DFT results

Formula	Space group	Case	Functional	Remark	Result
hydroxylated hexagonal La2O3(0001) (10.0 OH/nm²)	-	N atom (in C6H18N3Ta; bonded to 2 C and Ta; N-C 1.44 to 1.45 Å, N-Ta 2.04 Å) of the adsorbed product of the step O-H* + O-Ta(NMe2)4* → (O)2Ta(NMe2)3* + HNMe2 (earlier: Ta(NMe2)5 binds at O-H and loses NMe2 as HNMe2), coverage 0.83 per nm²	PBEsol ΔSCF on r2SCAN+rVV10 geometries	not checked against measurements; one of several forms of this termination; the surface is metastable, as it has a lower form; the product may have lower forms; a little less sure, as it converged slowly	core-level N 1s binding-energy shift relative to N bonded to 2 C and Ta in gaseous Ta(NMe2)5, a mean over 5 such atoms -1.69 eV
rhombohedral YOF	R-3m	Pt on Y's site	r²SCAN	this charge state isn't settled	shortest Pt–O bond length, q = +1 1.97 angstrom; Pt off-site displacement, q = +1 0.23 angstrom
reaction Ru(EtCp)(dmpd)* → Ru(CH3C(CH)CHC(CH2)CH3)(EtCp)* + H* on Ru(0001) precovered with 7.5 CO per nm²	-	1.59 nm² cell, dmpd: 2,4-dimethylpentadienyl	harmonic transition-state theory on optB88-vdW//rev-vdW-DF2	the same calculation in rev-vdW-DF2 missed its lab check on clean surfaces' barriers; may be too fast, as any rise to the separated fragments isn't counted	decadic logarithm of the forward rate coefficient in s⁻¹ at 200 °C 8.3; decadic logarithm of the forward rate coefficient in s⁻¹ at 300 °C 9.1; decadic logarithm of the forward rate coefficient in s⁻¹ at 400 °C 9.8
germanium telluride (GeTe)	#160	polar rhombohedral structure, in uniaxial strain normal to (10-10), lateral lattice held	PBEsol	past the peak, where the crystal may have given way	true tensile stress σ at ε = 1.88% 0.76 GPa
reaction AlH3(N(CH3)3)* → AlH2(N(CH3)3)* + H* on Al-terminated Al3Ta(110) precovered with 5.7 I per nm²	-	1.4 nm² cell	optB88-vdW//rev-vdW-DF2	the same calculation in rev-vdW-DF2 missed its lab check on clean surfaces' barriers; the layer rearranges into a higher form than its reference, and a lower one may exist; it binds differently on the clean surface; the clean surface's value is doubtful	TS energy shift, covered minus clean surface, gas-referenced 0.06 eV
single indium vacancy near the interface of fully strained In0.5Ga0.5As on (001)-oriented InP	-	3.7 Å into the InP from interface 1, at a site bonded to 4 P	HISS	one site in one model; shallow levels aren't counted; the defect moves or rebonds away from this site	stable defect charge at E_F − E_V = 0, with E_V that of In0.5Ga0.5As 1 e; stable charge state for the Fermi level at the In0.5Ga0.5As conduction band minimum -3 e
clean (001)-oriented C54 TiSi2 surface	-	Cl atom (in CH3Cl2Si; bonded to Si, and to Ti of the surface; one of 2 alike) of reacted SiMeCl3 (split into CH3Cl2Si (on Si and Ti) and Cl (on Ti)), coverage 0.64 per nm²	r2SCAN ΔSCF on r2SCAN+rVV10 geometries	its lab check passed, but had no case like this; the thin slab distorts; the surface is metastable, as it has a lower form; other products may be lower	E_B(Cl 2p3/2) (E_F = 0, calibrated to one experimental line) 200.20 eV
H2* → 2 H* on Ni/Si-terminated NiSi(111) with 6.9 Cl atoms per nm² preadsorbed	-	1.16 nm² cell	RPBE//rev-vdW-DF2	DFT didn't follow the whole path	reaction barrier measured from the adsorbed reactant 0.80 eV; apparent activation energy relative to the gas-phase reactant 0.82 eV